Simulation summary

| Crystal | Space group | Theory | Formation enthalpy [eV per atom] |
|---|---|---|---|
| Hf$_2$Mn$_2$Al | P4/mbm | r2SCAN | -0.18 |
| Au$_2$SiBi | R-3m | r2SCAN | 0.08 |
| BiCu$_3$O$_2$(SeO$_3$)$_2$Cl francisite | - | r²SCAN+U+rVV10 | -1.00 |
| PbCdMnF6 | P-31c | r²SCAN+U | -2.63 |
| Ca$_5$CuAg$_4$ | P4/mmm | r2SCAN | -0.22 |
| ZnSiSb2 | I-42d | r²SCAN+rVV10 | 0.00 |
| Cs$_4$HTeCl | I4mm | r²SCAN+rVV10 | -1.24 |
| PtAs | P-3m1 | r2SCAN | -0.40 |
| Fe(NH3)3F3 | P21/c | r²SCAN+U+rVV10 | -1.01 |
| SrMoAsO$_6$ | P312 | r²SCAN+U | -2.18 |
| Hg$_2$PuCl$_8$ | P-1 | r²SCAN+rVV10 | -1.39 |
| Sc2Si | P-62m | r2SCAN | -0.69 |
| La$_2$ZnIn$_3$ | Pmm2 | r2SCAN | -0.61 |
| Mn$_{12}$SiP$_3$ | P1 | r2SCAN | -0.34 |
| Ca$_2$LaAu$_3$ | P4/mmm | r2SCAN | -0.83 |
| BaC$_2$O$_4$·2H$_2$O | P2$_1$/c | r²SCAN+rVV10 | -1.58 |
| NbCrFe | Amm2 | r2SCAN | 0.08 |
| HgSc2Se4 | No. 227 | r²SCAN+rVV10 | -1.47 |
| YPdAl$_{11}$ | C2/m | r2SCAN | -0.24 |
| BaPdNpO$_6$ | P-31c | r2SCAN | -2.28 |
| ScCuIn$_5$ | P4/mmm | r2SCAN | -0.22 |
| LiLuCu$_2$F$_8$ | I422 | r²SCAN+U | -2.92 |
| Zr6Ir5Cu | Immm | r2SCAN | -0.77 |
| KNaNbOF$_5$ | Pna2$_1$ | r2SCAN | -3.24 |